Simulation summary

We ran r2SCAN+rVV10 on Ca6RhSb2 (P-62m) (remark: metallic, and in good metals electrons carry most of the heat) and found that its Pugh's ductility index (B/G) is 1.71, its longitudinal sound velocity is 4.47 km/s, its transverse wave speed c_T is 2.56 km/s, its Debye sound velocity v_D is 2.85 km/s, its Debye temperature T_D is 276 K and its minimum lattice contribution to the thermal conductivity is 0.57 W/m·K.

We ran r2SCAN+U+rVV10 shifted to the HSE06 gap on monoclinic CrI2Br (C2/m, #12) and found that its theoretical onset energy in excess of the band gap E_g is 0.41 eV, its direct optical absorption onset E_onset at 10 μm⁻¹ is 2.44 eV, its α_direct at λ = 589 nm is 0.29 per μm and its ideal solar cell efficiency for a 0.5 μm thick absorber with direct absorption only is 15.5 %.

When tetragonal Sr2Cu3ZnGe4 (P-4m2, #115) is calculated with DFT (r2SCAN), the bulk modulus B_0 is 77 GPa.

When trigonal Hg3HfSe2F6 (P-3m1, #164) is calculated with DFT (r2SCAN), the in-plane (ab) electron effective mass is 0.69 m0 and the effective mass of electrons along the crystallographic c axis is 0.68 m0.

We ran DFT (r2SCAN) on CaPt2ZnSi2 (P-3m1) and found that its ε′(633 nm) is -3.3 and its imaginary part of the dielectric function at 633 nm is 11.

When orthorhombic HfCuSi (Pnma, #62) is calculated with DFT (r2SCAN), the density of states at the Fermi energy including spin-orbit interaction is 0.39 per eV per atom and the cohesion energy calculated with SO coupling is 5.49 eV atom⁻¹.

We ran DFT (r2SCAN) on orthorhombic Y2GaSi3 (Imm2, #44) and found that its product of resistivity and electron mean free path along the least favourable axis is 21.7 ×10⁻¹⁶ Ω m².

We ran DFT (r2SCAN) on tetragonal BaPd2H4 (I41/a, #88) and found that its Ba 5p orbital occupancy per atom is 6.0, its barium 5p band centre (filled states only, Fermi level at zero) is -14.31 eV, its Pd 4d orbital occupancy per atom is 9.3, its palladium 4d band centre (filled states only, Fermi level at zero) is -3.26 eV, its H 1s orbital occupancy per atom is 1.2 and its hydrogen 1s band centre (filled states only, Fermi level at zero) is -5.82 eV.

When the 121Sb Mössbauer spectrum of orthorhombic K3InSb2 (Ibam, #72) is calculated with r2SCAN+rVV10, the δ_IS (Sb, rel. to InSb) is 0.46 mm/s, the electric quadrupole interaction parameter eQV_zz for antimony is 11.12 mm/s, the Sb-site V_zz is -25.4 ×10²¹ V/m² and the Sb quadrupolar asymmetry parameter η_Q is 0.14.

When CaNbO2N (P21/c) is calculated with DFT (r2SCAN), the d_NN(Nb–N) is 2.02 Å, the d_NN(Nb–O) is 2.02 Å and the d_NN(Ca–O) is 2.36 Å.

When orthorhombic Sr2SnSi2 (Cmmm, #65) is calculated with DFT (r2SCAN), the volume is 27.1 A^3/atom.

When triclinic C30H40Br2O2S2 (P-1, #2) is calculated with r2SCAN+rVV10, the S 3p orbital occupancy per atom is 3.8, the normalized first moment of the occupied S 3p projected density of states about the VBM is -4.05 eV, the Br 4p orbital occupancy per atom is 5.0 and the normalized first moment of the occupied Br 4p projected density of states about the VBM is -3.39 eV.

We ran DFT (r2SCAN) on orthorhombic NiPt4Al (Cmmm, #65) and found that its lightness (L*) is 86, its a* (CIELAB colour) is -1, its CIELAB b* (+ yellow, − blue) is 4 and its CIELAB chroma C* is 4.

When orthorhombic KNaPtP2 (Cmcm, #63) is calculated with r2SCAN shifted to the HSE06 gap, the index of refraction for a-polarized light (589 nm) is 3.27, the refractive index for 589 nm light polarised parallel to the b-axis is 4.47 and the index of refraction along c at a wavelength of 589 nm is 3.60.

We ran r2SCAN+rVV10 shifted to the HSE06 gap on BaMgTe2 (Pnma) and found that its refractive index in the long-wavelength limit is 2.49, its ε_∞ is 6.22, its 589 nm refractive index is 2.71, its static electronic birefringence is 0.060, its double refraction for 589 nm light is 0.114 and its direct optical absorption onset E_onset at 1 μm⁻¹ is 2.73 eV.

When tetragonal Li2YZrF8 (I-4, #82) is calculated with DFT (r2SCAN), the electron DOS mass m_de is 9.9 m0, the conduction band effective density of states N_c at room temperature is 7.8e+20 cm⁻³, the gap to the next-higher conduction band in the same spin channel is 0.66 eV, the energy of the opposite-spin conduction band minimum above the CBM is 0.65 eV, the m_h* (DOS) is 20 m0 and the N_v at room temperature is 2.2e+21 cm⁻³.

When tetragonal Ta2NbGa (P4/mmm, #123) is calculated with DFT (r2SCAN), the lightness (L*) is 80, the a* (CIELAB colour) is 0.00, the CIELAB b* (+ yellow, − blue) is -1 and the CIELAB chroma C* is 1.

When monoclinic CoPdSb4 (P2/m, #10) is calculated with DFT (r2SCAN), the ε′(633 nm) is 5.5 and the imaginary part of the dielectric function at 633 nm is 36.

When monoclinic Ta6Mo3Fe (P21/m, #11) is calculated with DFT (r2SCAN), the mean Ta Bader volume is 16.1 Å³, the mean Mo Bader volume is 17.8 Å³ and the mean Fe Bader volume is 15.0 Å³.

When triclinic CoGe13Si17P (P1, #1) is calculated with DFT (r2SCAN), the formation energy per atom is 0.04 eV atom⁻¹.

We ran r2SCAN+rVV10 shifted to the HSE06 gap on orthorhombic BaAl2Te4 (Cccm, #66) and found that its index of refraction for a-polarized light (589 nm) is 2.85, its refractive index for 589 nm light polarised parallel to the b-axis is 2.65 and its index of refraction along c at a wavelength of 589 nm is 2.65.

When ScTiAl2 (P4/mmm) is calculated with DFT (r2SCAN), the C11 is 147 GPa, the C12 is 72.2 GPa, the C13 is 71.9 GPa, the C33 is 107 GPa, the C44 is 103 GPa and the C66 is 57.8 GPa.

When hexagonal Mg3PdIn3 (P63/mmc, #194) is calculated with DFT (r2SCAN), the ε′(633 nm) is -20 and the imaginary part of the dielectric function at 633 nm is 25.

We ran DFT (r2SCAN) on tetragonal Li2GaBO4 (I-4, #82) and found that its formation energy per atom is -2.36 eV atom⁻¹.

When MgNi2Ga5 (Immm) is calculated with DFT (r2SCAN), the plasma energy is 5.52 eV, the square root of the mean-square Fermi velocity is 7.38 ×10⁵ m/s, the bulk resistivity × electron mean free path is 12.5 ×10⁻¹⁶ Ω m², the minimum plasma frequency is 5.20 eV, the maximum plasma frequency is 6.01 eV and the best-axis ρλ is 10.5 ×10⁻¹⁶ Ω m².

When rhombohedral LuB6O9(OH)3 (R3c, #161) is calculated with DFT (r2SCAN), the mean Lu Bader volume is 11.1 Å³, the mean H Bader volume is 2.0 Å³, the mean B Bader volume is 1.4 Å³ and the mean O Bader volume is 14.4 Å³.

We ran r2SCAN+rVV10 on orthorhombic La3AlSe2 (Immm, #71) and found that its shear modulus μ is 33.6 GPa, its E-modulus is 85.3 GPa, its Poisson ratio (ν) is 0.27, its ρ is 5.61 g cm⁻³, its B is 61.4 GPa and its A^U is 2.0.

We ran DFT (r2SCAN) on Ba6ZnAl (I4/mmm) and found that its unsigned quadrupole coupling constant (QCC) of Al is 1.36 MHz and its max. NQR freq. (Al) is 0.409 MHz.

When tetragonal Nb2Co5GaB2 (P4/mbm, #127) is calculated with DFT (r2SCAN), the d_NN(Co–B) is 2.05 Å, the d_NN(Co–Ga) is 2.48 Å and the d_NN(Nb–B) is 2.49 Å.

When rhombohedral LiSnCl3 (R3c, #161) is calculated with r2SCAN+rVV10, the Li-site V_zz is 0.035 ×10²¹ V/m², the Li quadrupolar asymmetry parameter η_Q is 0.00, the unsigned quadrupole coupling constant (QCC) of Li is 0.034 MHz, the max. NQR freq. (Li) is 0.017 MHz, the Sn-site V_zz is -12.5 ×10²¹ V/m² and the Sn quadrupolar asymmetry parameter η_Q is 0.00.

We ran DFT (r2SCAN) on tetragonal Au4Sn2GeBi (I4/mmm, #139) and found that its Bi 6p partial density of states at the Fermi level per eV per Bi atom is 0.60.

We ran r2SCAN+rVV10 on monoclinic CsMgSbS3 (P21/m, #11) and found that its Cs-site V_zz is -7.94 ×10²¹ V/m², its Cs quadrupolar asymmetry parameter η_Q is 0.39, its unsigned quadrupole coupling constant (QCC) of Cs is 0.659 MHz, its max. NQR freq. (Cs) is 0.139 MHz, its Sb-site V_zz is -21.8 ×10²¹ V/m² and its Sb quadrupolar asymmetry parameter η_Q is 0.05.